DFT results

According to ωB97X-D3(BJ), gaseous SnBr3⁺ (singlet, cation of: tin tribromide) has a zero-point energy of 0.073 eV.

At the r2SCAN+rVV10 level, Zn_Ge substitutional impurity in free-standing monolayer GeS with a puckered honeycomb lattice (remark: not checked against measurements) shows a formation energy when neutral (from hcp Zn and diamond-structure Ge) of -0.64 eV.

According to BEEF-vdW on rev-vdW-DF2 geometries, an ordered monolayer of the phosphonic acid C8H19O3P (R-PO(OH)2 → RPO3H* + ½ H2, R = octyl) on unmodified tantalum (110) (coverage 3.72 molecules nm⁻², 2 per surface cell) (remark: this kind of calculation missed its lab check; such changes were mostly too negative) has a change in work function on coating of -2.43 eV.

According to HSE06, hexagonal intermetallic MoSn$_{2}$ (No. 180) (at the r2SCAN equilibrium geometry) has a ballistic conductance per area (across the (0001) plane) of 0.0955 ×10¹⁵ S/m², a ballistic conductance per area (across the (10-10) plane) of 0.267 ×10¹⁵ S/m², a ballistic conductance per area (across the (11-20) plane) of 0.271 ×10¹⁵ S/m² and a ballistic conductance per area (across the (10-11) plane) of 0.258 ×10¹⁵ S/m².

At the HSE06 level, Pca2₁ ZrO$_{2}$ with 3.12% Nb on cation sites and 1.56% N on anion sites (fully relaxed, one Zr$_{31}$NbO$_{63}$N special quasirandom structure (SQS), single-domain, x_1 along the long axis and x_3 along P, with P referenced to fluorite) (remark: not checked against measurements) shows a piezoelectric constant e33 of -1.44 C/m², a piezoelectric constant e31 of -2.28 C/m², a piezoelectric constant e32 of -1.96 C/m², a piezoelectric constant e15 of -0.37 C/m² and a piezoelectric constant e24 of 0.70 C/m².

According to HSE06 (partly with r2SCAN force constants) + T-matrix and Boltzmann transport, substitutional Ta (Ta$_\text{Ge}$) in Ge (defect charge -1, spin moment 2 μ$_{B}$, concentration 1·10²⁰ cm⁻³, neglecting scattering by free electrons and holes) (remark: the same calculation in r2SCAN missed its lab check on dopants that give free carriers; leaves out scattering by the defect's spin or reorientation; from a small supercell, whose images affect the defect strongly) has a lattice thermal conductivity at 300 K (free paths limited by boundaries to 20 nm) of 6.55 W/(m K), a lattice thermal conductivity at 300 K (free paths limited by boundaries to 100 nm) of 12.0 W/(m K) and a lattice thermal conductivity at 300 K (free paths limited by boundaries to 1000 nm) of 19.4 W/(m K).

According to LAK ΔSCF on r2SCAN geometries, an In atom (neighbours O at 2.09, 2.16, 2.16, 2.18, 2.18 and 2.52 Å; nearest metal Ga at 3.06 Å) in InGaZnO$_{4}$ in a low-density amorphous state at 5.53 g/cm³ (quenched sample no. 6, free of defects) (remark: not checked against measurements; a learned potential made the glass) has a core-level In 3d binding-energy shift (relative to its element's mean in the defect-free film) of -0.04 eV.

According to r2SCAN-D4//ωB97X-D3(BJ), the gas-phase dissociative ionization e⁻ + ZnMe(OH) → Zn(OH)⁺ + CH3 + 2 e⁻ (remark: not checked against measurements) has a thermochemical threshold energy at 0 K of 11.89 eV.

According to PBEsol, Ge-doped tetragonal ZrO$_{2}$ (P42/nmc) with 6.25% of the cation sites substituted (no applied stress, one SQS realization with cell contents Zr$_{30}$Ge$_{2}$O$_{64}$) (remark: not checked against measurements) has a mean optical permittivity of 5.52.

According to optB88-vdW//rev-vdW-DF2, the reaction Ir(EtCp)(cod)* → Ir(cod)* + (EtCp)* on Ir(211) (cod: 1,5-cyclooctadiene) (remark: this method puts whole depositions too far uphill) has a reaction energy (each species adsorbed separately) of -1.76 eV.

At the PBE0-D3(BJ)//ωB97X-D3(BJ) level, O⁺ fragment ion production via e⁻ + CoOCl → CoCl + O⁺ + 2e⁻ in the gas phase (remark: not checked against measurements) shows a thermochemical threshold energy at 0 K of 17.98 eV.

At the PBEsol with a finer k-mesh on r2SCAN+rVV10 geometries level, (0001)-oriented wurtzite-type Al$_{0.75}$Sc$_{0.25}$N between Hf(0001) electrodes at zero bias (8 cation planes across the film, ordered cation sublattice with zigzag chains of the minority species, film's in-plane lattice imposed on hcp Hf, no domain walls) (remark: the same calculation in r2SCAN+rVV10 missed its lab check; an interface reacted; includes any change in the interface's bonding) shows a change in the electron barrier on polarization switching (pointing away from the electrode minus toward it) of -0.72 eV.

According to r²SCAN, interstitial C at the Σ5 (210)[001] symmetric tilt grain boundary in CsCl-type NiAl (one solute atom per 0.73 nm²) (remark: not checked against measurements; the host has moments that may be an artifact) has a Rice-Wang change in the work of separation per solute atom (negative if embrittling) (solute at its most stable site on either fracture surface) of -0.68 eV, a change in the work of separation per area (solute at its most stable site on either fracture surface) of -0.15 J/m² and a free-surface segregation energy from an interstitial site in bulk NiAl (negative if bound) (solute at its most stable site on either fracture surface) of -2.65 eV.

At the ωB97X-D3(BJ) level, gaseous GaO2⁺ (triplet, cation of: gallium dioxide) (remark: a ground state's spin is unsure) shows a zero-point energy of 0.116 eV.

At the PBEsol ΔSCF on r2SCAN+rVV10 geometries level, a Cl atom (bonded to 3 Co of the surface; one of 2 alike) of reacted SiCl4 (split into Cl2Si (on Co) and 2 × Cl (on Co)) on Co(0001) (clean surface) (adsorbate coverage of 1.19 per nm²) (remark: not checked against measurements; other products may be lower) shows a core-level Cl 2p3/2 binding-energy shift (relative to Cl bonded to Si in gaseous SiCl4, after adding the adsorbate-free surface's work function) of -2.89 eV.

At the B3LYP-D4/C-PCM with no outer waters level, aqueous [TaBr(OH)4(H2O)] (distorted octahedral, singlet) shows a O-H bond length of the most positive H of 0.973 Å, a zero-point energy of 198.2 kJ/mol and a coordination number of Ta of 6.

At the r2SCAN+rVV10 level, the band of the Si-O stretch of O bonded to Hf and Si (mixed with the Si-O stretch of OH bonded to Si; motion of the slab's own bonds; the higher in wavenumber of 2 such; one mode per cell) at the reacting site after the step O-H* + O-Hf(C5H5)(NMe2)2* → (O)2Hf(C5H5)(NMe2)* + HNMe2 (earlier: HfCp(NMe2)3 binds at O-H and loses NMe2 as HNMe2) on a-SiO$_{2}$ (4.1 OH/nm²) (1.5 nm² per periodic cell) (remark: not checked against measurements; one small patch, and a learned potential made the glass; the product may have lower forms) shows an infrared intensity (per cell, field normal to the surface) of 440 km/mol.

According to r2SCAN ΔSCF on r2SCAN+rVV10 geometries, a C atom (in C2H5N; bonded to 2 H and N, and to Ru of the surface) of reacted Ta(NMe2)5 (split into C8H24N4Ta (on Al and Ru), C2H5N (on Al and Ru) and H (on Ru)) on clean RuAl(110) (adsorbate coverage of 1.00 per nm²) (remark: its lab check passed, but had no case like this; other products may be lower) has a core-level C 1s binding energy (from the Fermi level, calibrated to one measured line) of 284.81 eV.

At the r2SCAN+rVV10 level, TiO$_{2}$ in the rutile structure with Al on 2 of the Ti sites and 1 O site left vacant in 16 formula units (lowest-energy configuration found, (001) film under +2% biaxial strain, space group Cm) (remark: not checked against measurements; the rutile cell can't hold a distortion that may lower it) shows a strain energy relative to the stress-free cell of 24.9 meV per formula unit and a mean in-plane stress (positive if tensile) of 6.1 GPa.

At the HSE06 on r2SCAN geometries level, monoclinic β-Ga$_{2}$O$_{3}$ (C2/m) with 2.78% of the O atoms replaced by H (1.6×10²¹ cm⁻³) (ordered neutral dopants, 3 Ga neighbors (1 tetrahedral), undoped-host lattice (r2SCAN), site sym. m, w/o SOC) (remark: not checked against measurements; another form is close in energy, and other methods may prefer it) shows a Fermi level above the conduction band edge (undoped host with as many electrons in jellium) of 1.434 eV.

According to B3LYP-D4/C-PCM with 12 explicit outer waters, [Ga(NCS)(H$_{2}$O)$_{5}$]²⁺ dissolved in water (octahedral, singlet, ligand bound by 1 N; ligand, in any protonation state: thiocyanate) has a mean bond length from Ga to the ligand's N of 1.946 Å, a mean bond length from Ga to water of 2.025 Å, a number of hydrogen bonds donated to the outer waters of 8 and a number of hydrogen bonds accepted from the outer waters of 2.

According to PBEsol ΔSCF on r2SCAN+rVV10 geometries, a Cl atom (in Cl3Hf; bonded to Hf, and to Y of the surface; accepting an H bond from O) of the adsorbed product of the step O-H* + HfCl4 → O-HfCl3* + HCl on OH-terminated bixbyite Y$_{2}$O$_{3}$(111) with a bridging OH density of 3.1 nm⁻² (adsorbate coverage of 0.52 per nm²) (remark: not checked against measurements; the product may have lower forms) has a core-level Cl 2p3/2 binding-energy shift (relative to Cl bonded to Hf in gaseous HfCl4) of -3.94 eV.

At the r2SCAN+rVV10//rev-vdW-DF2 level, the reaction SiCl2OC(CH3)(CHC(CH3)(O))* → acac* + SiCl2* on Ni/Si-terminated NiSi(010) (axes b < a < c) (acac: acetylacetonate) (remark: not checked against measurements) shows a reaction energy (each species adsorbed separately) of -0.96 eV.

At the ωB97M-V//ωB97X-D3(BJ) level, the unimolecular decomposition CoH$_{2}$Cl⁻ → H + CoHCl⁻ in vacuum (remark: not checked against measurements; unsure, as CCSD(T) disagrees) shows a dissociation energy at 0 K of 2.03 eV.

At the RPBE//rev-vdW-DF2 level, tetragonal zinc iodide (ZnI$_{2}$) (No. 142) (remark: not checked against measurements) shows a harmonic enthalpy of formation at 298 K (from solid Zn and I2 gas at 1 bar) of -0.622 eV/atom.

According to ωB97M-V//PBE0-D3(BJ), the gas-phase reaction ZnMe(hfac) → ZnMe + hfac (hfac: hexafluoroacetylacetonato) (remark: not checked against measurements) has a bond dissociation enthalpy at 298 K of 432.3 kJ/mol, a Gibbs energy of reaction at 298 K and 1 bar of 379 kJ/mol, a Gibbs energy of reaction at 500 K and 1 bar of 340 kJ/mol and a Gibbs energy of reaction at 700 K and 1 bar of 301 kJ/mol.

According to transition-state theory on optB88-vdW//r2SCAN+rVV10, the reaction HfCp(OMe)3 → C8H13HfO3* + H* (by C-H scission; HfCp(OMe)3 = (cyclopentadienyl)trimethoxohafnium) at a full inhibitor layer of butanethiol (bound by BuSH → C4H9S* + ½ H2; 5.7 per nm²) on bare Ru(0001) slab (1.57 nm² surface unit cell, gas-phase pressure of 10 Pa) (remark: not checked against measurements; from a constrained structure, not a true saddle; the final products' energy is unknown; the inhibitors move aside, over an unknown barrier; with estimated vibrations) has a log10 of the net rate per site in s⁻¹, ignoring competing reactions (150 °C) of -47.1, a log10 of the net rate per site in s⁻¹, ignoring competing reactions (250 °C) of -39.3 and a log10 of the net rate per site in s⁻¹, ignoring competing reactions (350 °C) of -33.9.

According to ωB97M-V//ωB97X-D3(BJ), the gas-phase dissociation ZnEt(NiPr2) → Zn(NiPr2) + C2H5 (remark: not checked against measurements) has a bond dissociation energy at 0 K of 3.04 eV.

At the RPBE//r2SCAN+rVV10 level, the etch step *Ga + *OH + HBr(g) → *Ga-Br + H2O(g) (HBr turning OH into H2O) on GaAs(110), with one OH on each top Ga and one H on each top As (1.35 nm² cell) (remark: not checked against measurements; the surface is metastable, as it has a lower form) shows a reaction energy (from the separated reactants to the separated products) of -0.78 eV, a reaction energy (from the separated reactants to the adsorbed products, before desorption) of -0.93 eV and a desorption energy of the gaseous product of 0.15 eV.

According to rev-vdW-DF2, bond scission in Mo(HBr)(NH)Br$_{2}$* to give Mo(NH)Br$_{2}$* and HBr* on a β-Mo$_{2}$N(001) slab terminated by Mo and N atoms (remark: this method missed its lab check; the saddle has no imaginary mode on a rigid slab) has an activation barrier from the adsorbed reactant of 0.17 eV.

According to ωB97M-V//ωB97X-D3(BJ), the gas-phase dissociation V(iPr)Cl3 → V(iPr)Cl2 + Cl (remark: not checked against measurements) has a bond dissociation energy at 0 K of 3.25 eV.

According to HISS + one-dimensional multiphonon theory with HSE06 coupling, a Hg substitutional on Ga (Hg$_\text{Ga}$) in beta-Ga$_{2}$O$_{3}$ (No. 12) (at the Ga site with 6 O neighbors (average distance 2.00 Å), spin moment 2 μB in the +1 charge state and 1 μB in the 0 charge state) (remark: the host also self-traps holes; depends on where the coupling is taken; such values missed their lab check badly, and real capture can be far faster) has a direct multiphonon capture cross-section at 300 K (hole capture at charge 0) of 2.9e-16 cm².